Calculated properties

Ca2FeN2 (C2/m) / r2SCAN / volume 15.6 Å³ per atom
Ti4SiN3(10-12) (P6_3/mmc) / r2SCAN+rVV10 / surface energy 2.26 J/m²
Ba(SCN)2 (C2/c) / HSE06 / calculated least direct gap 5.17 eV / calculated band gap with spin-orbit coupling 5.13 eV / density 2.68 g/cm³ / energy above competing phases 186 meV/atom
SnTe (Pnma) / rev-vdW-DF2 / formation energy -0.28 eV per atom [measured: SnTe (Fm-3m): formation enthalpy -60.7 kJ/mol (298 K)]